Computed values

orthorhombic CaSb4V3 (space group Fmmm) by a learned potential, on slabs that it relaxed and DFT didn't => area-weighted surface energy of the Wulff shape (MLIP-relaxed slabs, no DFT relaxation) 0.81 J/m2, surface area share of the dominant form in the equilibrium morphology (slabs relaxed by ML potential, not DFT) 43 %, flatness of the Wulff construction from slabs optimized with a machine-learned interatomic potential and not with DFT 2.05, elongation of the Wulff construction from slabs optimized with a machine learning interatomic potential but not with DFT 1.02, ECS sphericity from MLFF-relaxed slabs without DFT relaxation 0.86
ZrSnO4 (space group P21212) by a learned potential, on slabs that it relaxed and DFT didn't => area-weighted surface energy of the Wulff shape (MLIP-relaxed slabs, no DFT relaxation) 1.68 J/m2, surface area share of the dominant form in the equilibrium morphology (slabs relaxed by ML potential, not DFT) 47 %, flatness of the Wulff construction from slabs optimized with a machine-learned interatomic potential and not with DFT 1.1, elongation of the Wulff construction from slabs optimized with a machine learning interatomic potential but not with DFT 1.07, ECS sphericity from MLFF-relaxed slabs without DFT relaxation 0.95
InS (space group Cm) by a learned potential, on slabs that it relaxed and DFT didn't => area-weighted surface energy of the Wulff shape (MLIP-relaxed slabs, no DFT relaxation) 0.41 J/m2, surface area share of the dominant form in the equilibrium morphology (slabs relaxed by ML potential, not DFT) 36 %, flatness of the Wulff construction from slabs optimized with a machine-learned interatomic potential and not with DFT 2.72, elongation of the Wulff construction from slabs optimized with a machine learning interatomic potential but not with DFT 1.24, ECS sphericity from MLFF-relaxed slabs without DFT relaxation 0.74
Ir4B5 (space group P63/mmc), face: (0 0 1) by a learned potential, on slabs that it relaxed and DFT didn't => area-weighted surface energy of the Wulff shape (MLIP-relaxed slabs, no DFT relaxation) 2.40 J/m2, surface area share of the dominant form in the equilibrium morphology (slabs relaxed by ML potential, not DFT) 32 %, flatness of the Wulff construction from slabs optimized with a machine-learned interatomic potential and not with DFT 1, elongation of the Wulff construction from slabs optimized with a machine learning interatomic potential but not with DFT 1.27, ECS sphericity from MLFF-relaxed slabs without DFT relaxation 0.95, Wulff area fraction of {001} from slabs relaxed with a machine-learned potential and not with DFT 7 %
tetragonal BFe4Sb2 (space group I4/mcm) by a learned potential, on slabs that it relaxed and DFT didn't => area-weighted surface energy of the Wulff shape (MLIP-relaxed slabs, no DFT relaxation) 0.96 J/m2, surface area share of the dominant form in the equilibrium morphology (slabs relaxed by ML potential, not DFT) 69 %, flatness of the Wulff construction from slabs optimized with a machine-learned interatomic potential and not with DFT 1, elongation of the Wulff construction from slabs optimized with a machine learning interatomic potential but not with DFT 1.71, ECS sphericity from MLFF-relaxed slabs without DFT relaxation 0.84
cubic BSc6Sn2 (space group Fm-3m), face: (1 0 0) by a learned potential, on slabs that it relaxed and DFT didn't => area-weighted surface energy of the Wulff shape (MLIP-relaxed slabs, no DFT relaxation) 1.33 J/m2, surface area share of the dominant form in the equilibrium morphology (slabs relaxed by ML potential, not DFT) 62 %, flatness of the Wulff construction from slabs optimized with a machine-learned interatomic potential and not with DFT 1, elongation of the Wulff construction from slabs optimized with a machine learning interatomic potential but not with DFT 1, ECS sphericity from MLFF-relaxed slabs without DFT relaxation 0.94, Wulff area fraction of {100} from slabs relaxed with a machine-learned potential and not with DFT 18 %
cubic As4Cu3La3 (space group I-43d) by a learned potential, on slabs that it relaxed and DFT didn't => area-weighted surface energy of the Wulff shape (MLIP-relaxed slabs, no DFT relaxation) 1.20 J/m2, surface area share of the dominant form in the equilibrium morphology (slabs relaxed by ML potential, not DFT) 36 %, flatness of the Wulff construction from slabs optimized with a machine-learned interatomic potential and not with DFT 1, elongation of the Wulff construction from slabs optimized with a machine learning interatomic potential but not with DFT 1, ECS sphericity from MLFF-relaxed slabs without DFT relaxation 0.99
monoclinic Bi2O13Zr5 (space group P21/c), face: (1 7 -1) by a learned potential, on slabs that it relaxed and DFT didn't => area-weighted surface energy of the Wulff shape (MLIP-relaxed slabs, no DFT relaxation) 0.77 J/m2, surface area share of the dominant form in the equilibrium morphology (slabs relaxed by ML potential, not DFT) 54 %, flatness of the Wulff construction from slabs optimized with a machine-learned interatomic potential and not with DFT 2.87, elongation of the Wulff construction from slabs optimized with a machine learning interatomic potential but not with DFT 1.11, ECS sphericity from MLFF-relaxed slabs without DFT relaxation 0.76, surface area contribution of {17−1} to the equilibrium morphology (slabs optimised with an ML potential, not DFT) 18 %
orthorhombic GeN2TeZr6 (space group Pmmn) by a learned potential, on slabs that it relaxed and DFT didn't => area-weighted surface energy of the Wulff shape (MLIP-relaxed slabs, no DFT relaxation) 1.74 J/m2, surface area share of the dominant form in the equilibrium morphology (slabs relaxed by ML potential, not DFT) 26 %, flatness of the Wulff construction from slabs optimized with a machine-learned interatomic potential and not with DFT 1.39, elongation of the Wulff construction from slabs optimized with a machine learning interatomic potential but not with DFT 1.19, ECS sphericity from MLFF-relaxed slabs without DFT relaxation 0.92
rhombohedral AlLiMg2SSe2Te (space group R-3m) by a learned potential, on slabs that it relaxed and DFT didn't => area-weighted surface energy of the Wulff shape (MLIP-relaxed slabs, no DFT relaxation) 0.27 J/m2, surface area share of the dominant form in the equilibrium morphology (slabs relaxed by ML potential, not DFT) 71 %, flatness of the Wulff construction from slabs optimized with a machine-learned interatomic potential and not with DFT 4.39, elongation of the Wulff construction from slabs optimized with a machine learning interatomic potential but not with DFT 1, ECS sphericity from MLFF-relaxed slabs without DFT relaxation 0.64
cubic CaLaPt4 (space group F-43m), face: (1 0 0) by a learned potential, on slabs that it relaxed and DFT didn't => area-weighted surface energy of the Wulff shape (MLIP-relaxed slabs, no DFT relaxation) 1.79 J/m2, surface area share of the dominant form in the equilibrium morphology (slabs relaxed by ML potential, not DFT) 27 %, flatness of the Wulff construction from slabs optimized with a machine-learned interatomic potential and not with DFT 1, elongation of the Wulff construction from slabs optimized with a machine learning interatomic potential but not with DFT 1, ECS sphericity from MLFF-relaxed slabs without DFT relaxation 0.98, Wulff area fraction of {100} from slabs relaxed with a machine-learned potential and not with DFT 15 %
tetragonal AsHfSe (space group P4/nmm) by a learned potential, on slabs that it relaxed and DFT didn't => area-weighted surface energy of the Wulff shape (MLIP-relaxed slabs, no DFT relaxation) 0.74 J/m2, surface area share of the dominant form in the equilibrium morphology (slabs relaxed by ML potential, not DFT) 45 %, flatness of the Wulff construction from slabs optimized with a machine-learned interatomic potential and not with DFT 1.01, elongation of the Wulff construction from slabs optimized with a machine learning interatomic potential but not with DFT 1, ECS sphericity from MLFF-relaxed slabs without DFT relaxation 0.93